crystal; symmetry; case; method; remark; result
orthorhombic RuFeP2; #26; -; PBEsol; -; "D(E) averaged from about 0.4 eV below to about 0.4 eV above EF 0.484 states/eV per atom; degree of spin polarisation around EF -10.53 %; G_VRH 123.9 GPa; VRH-averaged elastic modulus E 316.1 GPa; largest single-site spin moment (m_max) 0.166 μB; νH 0.276"
NbFe8Al3; P3m1; neutral Nb-on-Al antisite (next to 3 Al, 12 Fe and 1 Nb), 36-atom cell; r²SCAN; -; "D(E) averaged from about 0.4 eV below to about 0.4 eV above EF 0.653 states/eV per atom; degree of spin polarisation around EF -11.26 %; net spin magnetic moment per cell 49.29 μB; largest single-site spin moment (m_max) 2.445 μB"
tetragonal Zr2Si (dizirconium silicide); #140; Rh substituting for Zr (RhZr), 1-in-16 replacement; optB88-vdW; -; D(E) averaged from about 0.4 eV below to about 0.4 eV above EF 0.649 states/eV per atom
MAX-phase Ta2GaC; -; Zr substituting for Ta (ZrTa), 1-in-16 replacement; HSE06; -; D(E) averaged from about 0.4 eV below to about 0.4 eV above EF 0.286 states/eV per atom
Ti2Pd3; C2/m; In substituting for Ti, 1 in 12; r2SCAN+D3(BJ)-ATM; -; D(E) averaged from about 0.4 eV below to about 0.4 eV above EF 0.706 states/eV per atom
Zr4NbC5; I4/mmm; W substituting for Zr (site 2 of 2), 25% W; LDA; -; D(E) averaged from about 0.4 eV below to about 0.4 eV above EF 0.321 states/eV per atom
tetragonal Zr2Pd9Zn; #123; -; HSE06; -; D(E) averaged from about 0.4 eV below to about 0.4 eV above EF 0.276 states/eV per atom
rhombohedral FeCo3PtNi3; #166; -; r²SCAN; -; "D(E) averaged from about 0.4 eV below to about 0.4 eV above EF 0.843 states/eV per atom; degree of spin polarisation around EF -69.34 %; largest single-site spin moment (m_max) 3.147 μB"
Ta3Rh; Pm-3n; -; r²SCAN; -; D(E) averaged from about 0.4 eV below to about 0.4 eV above EF 0.587 states/eV per atom
Pt8Al21; I41/a; Ni substituting for Pt (10-fold site), 1 in 16; MN12-SX; -; D(E) averaged from about 0.4 eV below to about 0.4 eV above EF 0.168 states/eV per atom
cubic Laves phase YbFe2; -; neutral Yb-site vacancy (VYb), supercell size: 24 atoms; LAK; doubtful; D(E) averaged from about 0.4 eV below to about 0.4 eV above EF 0.877 states/eV per atom
B2 CoGa; Pm-3m; -; v2-sregTM; -; D(E) averaged from about 0.4 eV below to about 0.4 eV above EF 0.606 states/eV per atom
γ-pentaniobium trisilicide; -; Na substituting for Nb (NaNb) (8-fold site), 1-in-20 replacement; SCAN+rVV10; -; D(E) averaged from about 0.4 eV below to about 0.4 eV above EF 0.642 states/eV per atom
monoclinic Pt8AgAu; #10; -; TM; -; "D(E) averaged from about 0.4 eV below to about 0.4 eV above EF 1.203 states/eV per atom; mixing energy relative to Pt4Ag and Pt4Au in the R-3m structure -5.729 meV atom⁻¹"
PdPtSi2; Pmn21; -; rMS-RPBEl; -; "D(E) averaged from about 0.4 eV below to about 0.4 eV above EF 0.254 states/eV per atom; mixing energy relative to PtSi and PdSi in the Pnma structure -11.44 meV atom⁻¹"
orthorhombic Ga4NP3; #25; Si substituting for P (SiP) (site 1 of 2), 1-in-12 replacement; PBEsol; -; D(E) averaged from about 0.4 eV below to about 0.4 eV above EF 0.142 states/eV per atom
TiTaCo5Pt; Pmm2; Nb substituting for Ta, 1 in 4; r²SCAN; -; D(E) averaged from about 0.4 eV below to about 0.4 eV above EF 0.814 states/eV per atom
tetragonal Ag5Cu3; #115; neutral Ag-site vacancy (VAg) (site 3 of 4), supercell size: 32 atoms; EV93; -; D(E) averaged from about 0.4 eV below to about 0.4 eV above EF 0.290 states/eV per atom
tetragonal HfTiNi2Ge4; #99; neutral Ti interstitial (Ti_{i}), supercell size: 32 atoms; LDA; -; D(E) averaged from about 0.4 eV below to about 0.4 eV above EF 0.652 states/eV per atom
Mo2Si5C7; R3m; In substituting for Mo (site 2 of 2), 12.5% In; r2SCAN+SOC; -; D(E) averaged from about 0.4 eV below to about 0.4 eV above EF 0.222 states/eV per atom
Pd2AsTe; P21/c; Sn substituting for As, 1 in 8; r²SCAN; -; D(E) averaged from about 0.4 eV below to about 0.4 eV above EF 0.443 states/eV per atom
tetragonal LaTa2Ir2; #139; Ni substituting for Ir (NiIr), 10% Ni substitution; HSEsol; -; D(E) averaged from about 0.4 eV below to about 0.4 eV above EF 0.504 states/eV per atom
orthorhombic TaNb2WTe8; #44; -; PBEsol; -; D(E) averaged from about 0.4 eV below to about 0.4 eV above EF 0.638 states/eV per atom
SnPb3; I-42d; -; MS2; -; D(E) averaged from about 0.4 eV below to about 0.4 eV above EF 0.527 states/eV per atom
tetragonal SrCaBi6; #123; Cd substituting for Bi (CdBi) (next to 8 Bi and 4 Sr), 1-in-24 replacement; HSE06; doubtful; D(E) averaged from about 0.4 eV below to about 0.4 eV above EF 0.452 states/eV per atom
orthorhombic La4Ga3Sn; #25; -; PBEsol; -; D(E) averaged from about 0.4 eV below to about 0.4 eV above EF 1.005 states/eV per atom
tetragonal Ni3Sn; #139; Bi substituting for Sn (BiSn), 1-in-8 replacement; OFR2; -; D(E) averaged from about 0.4 eV below to about 0.4 eV above EF 0.949 states/eV per atom
SrLa2Sn2; P4/mbm; In substituting for Sn, 1 in 12; HSE06; -; D(E) averaged from about 0.4 eV below to about 0.4 eV above EF 0.611 states/eV per atom
fcc cobalt; -; substitutional Re dopant (ReCo), 1-in-27 replacement; WC; -; "D(E) averaged from about 0.4 eV below to about 0.4 eV above EF 1.306 states/eV per atom; degree of spin polarisation around EF -41.46 %; net spin magnetic moment per cell 36.32 μB; largest single-site spin moment (m_max) 1.593 μB"
orthorhombic SrFe2In3; #63; -; r²SCAN; not the ground state; "D(E) averaged from about 0.4 eV below to about 0.4 eV above EF 0.617 states/eV per atom; degree of spin polarisation around EF -42.83 %; largest single-site spin moment (m_max) 2.837 μB"
YAg5; F-43m; -; PBEsol; -; D(E) averaged from about 0.4 eV below to about 0.4 eV above EF 0.488 states/eV per atom
orthorhombic BaCu3O4; #65; -; PBEsol; -; "D(E) averaged from about 0.4 eV below to about 0.4 eV above EF 0.326 states/eV per atom; degree of spin polarisation around EF 5.68 %; largest single-site spin moment (m_max) 0.217 μB"